DFT results

We ran GGA-PBE on HfGeSi₄N₈ [F4̄3m, no. 216] and found that its mh* (harmonic average over directions) is 1.331 m0.
When Si₂N₂O [Cmc2₁, no. 36] ((010) plane strained biaxially by -3%) is calculated with GGA-PBEsol (remark: doubtful), the mh* (harmonic average over directions) is 3.711 m0.
We ran r²SCAN on ZrSc₂SrO₆ [R32, no. 155] and found that its mh* (harmonic average over directions) is 0.900 m0.
When Al₃Ga₂Sb₅ [Imm2, no. 44] ((100) plane strained biaxially by -0.75%) is calculated with GGA-PBEsol, the mh* (harmonic average over directions) is 0.123 m0, the ΔE vs. the undeformed cell is 1.156 meV/atom and the mean in-plane stress σ∥ (positive = tensile) is -0.822 GPa.
When CdZnAl4O8 [F-43m] (at 20 GPa) is calculated with mBJ, the mh* (harmonic average over directions) is 1.138 m0.
When InAgClBr [Amm2, no. 38] is calculated with LAK (remark: doubtful), the mh* (harmonic average over directions) is 0.801 m0.
We ran PBE+D3(BJ) on GaInS₂ [R3m, no. 160] ((0001) plane strained biaxially by +1%) and found that its mh* (harmonic average over directions) is 0.283 m0, its ΔE vs. the undeformed cell is 1.433 meV/atom and its mean in-plane stress σ∥ (positive = tensile) is 1.036 GPa.
When MoW₃S₂Se₆ [P3m1, no. 156] ((0001) plane strained biaxially by -0.8%) is calculated with GLLB-SC (remark: doubtful), the mh* (harmonic average over directions) is 1.237 m0.
We ran PW91 on ZrO₂ [P4₂/nmc, no. 137] (uniaxial [001] strain of -0.5%) (remark: doubtful) and found that its mh* (harmonic average over directions) is 1.488 m0.
When CuScSiO4 [I212121] (at 3 GPa) is calculated with optB88-vdW, the mh* (harmonic average over directions) is 3.219 m0.
We ran revTPSS on ScLaSi₂O₇ [C2, no. 5] (remark: doubtful) and found that its mh* (harmonic average over directions) is 1.956 m0.
We ran revPBE on Zr₃Si₃N₈ [R3, no. 146] (in the unit cell of Ge₃Si₃N₈) (remark: doubtful) and found that its mh* (harmonic average over directions) is 8.117 m0.